Simulation summary

DFT (PBEsol) run on TaNbCN in R3m, -2% biaxial strain in the (10-10) plane finished: density of states within about 0.2 eV of the Fermi energy = 0.303 states/eV per atom, average electron speed at the Fermi level = 7.780 10⁵ m/s, energy difference ΔE with respect to the unstrained lattice = 17.95 meV per atom, mean biaxial stress (tension positive) = -13.10 GPa
DFT (r2SCAN) run on GaAlSe3 in Pmn21 finished: electron band mass = 0.23 m_e
PW91 run on Ag3Cu3Sn2 in Pmm2, +1.5% biaxial strain in the (001) plane finished: density of states within about 0.2 eV of the Fermi energy = 0.251 states/eV per atom
PET-OMat-S+D3(BJ) (machine-learned potential) run on WMoS2Se2 in P-6m2, +1.5% biaxial strain in the (0001) plane finished: V/N = 19.0 Å³ per atom
MACE-MPA-0 (machine-learned potential) run on FePtPdNi in Pmmm, -1.2% biaxial strain in the (001) plane finished: V/N = 13.5 Å³ per atom
MACE-MPA-0 (machine-learned potential) run on NbTi2MoC4 in Cmm2 finished: G_VRH = 69.58 GPa, Hill Young's modulus E_H = 194.1 GPa
PBE+D3(BJ) run on MoSSe in P-6m2, at 3 GPa finished: calculated minimum direct energy gap = 0.976 eV
PBEsol+D3(BJ) run on wurtzite LiF in P63mc finished: calculated VBM–CBM gap = 7.51 eV [experiment: LiF (Fm-3m): band gap = 13.6 eV (direct)]
DFT (PBE) run on IrCoSi4 in R-3m finished: V/N = 14.2 Å³ per atom
DFT (r2SCAN) run on Sc4Al3N7 in R-3m finished: direction-averaged hole mass m_h (harmonic mean) = 0.460 m_e
DFT (PBEsol) run on GaAlO3 in R3c, -1.5% uniaxial strain along [0001] finished: electron band mass = 0.33 m_e
PET-MAD-S 1.6 (machine-learned potential) run on HfZrN2 in P-6m2, +3% biaxial strain in the (0001) plane, other dimensions held finished: energy difference ΔE with respect to the unstrained lattice = 34.93 meV per atom, mean biaxial stress (tension positive) = 14.70 GPa
DFT (PBE) run on SiSn in P63mc (remark: doubtful: it includes the strain energy of another functional's geometry) finished: total energy with respect to the Pmma structure = -254.6 meV per atom
DFT (PBEsol) run on NbCu2 in P6422, at 3 GPa finished: calculated VBM–CBM gap = 0.00 eV
PBE+D3(BJ) run on HfPtS4 in P2/m, -2% uniaxial strain along [100] (remark: without LO-TO splitting) finished: highest phonon wavenumber at q = 0 (without LO–TO splitting) = 350 cm⁻¹
DFT (PBE) run on Mn3S2Se in I-4m2, spins alternating (100) planes finished: V/N = 21.7 Å³ per atom
TPSS run on B20 cobalt monosilicide, -3% biaxial strain in the (001) plane finished: calculated VBM–CBM gap = 0.00 eV
DFT (PBE) run on NbTi3Si2Ge2 in Pmmm, +1.5% uniaxial strain along [010] finished: calculated VBM–CBM gap = 0.00 eV
DFT (PBEsol) run on CsKBrI in P4mm finished: bulk modulus K = 10 GPa
PET-OMAD-S (machine-learned potential) run on BeCdNCl in P3m1 finished: V/N = 17.2 Å³ per atom
WC run on CoPd3Ge2Si2 in Pm finished: calculated VBM–CBM gap = 0.00 eV
WC run on zinc-blende SiGe, -2.25% biaxial strain in the (001) plane, other dimensions held finished: energy difference ΔE with respect to the unstrained lattice = 13.58 meV per atom, mean biaxial stress (tension positive) = -4.783 GPa
GLLB-SC run on 10H-carborundum in P3m1, +1% uniaxial strain along [0001] finished: calculated VBM–CBM gap = 3.30 eV [experiment: unstrained SiC (2H, P63mc): band gap = 3.33 eV]
PET-OMAD-S (machine-learned potential) run on MgCd3S2Te2 in P3m1 finished: V/N = 28.7 Å³ per atom